First-principles data

HSE06 run on a stack of pseudomorphic Si0.75Ge0.25 on Si(001), interface 2 (remark: not checked against measurements) finished: conduction band offset (CBM of Si less that of Si0.75Ge0.25) = -0.04 eV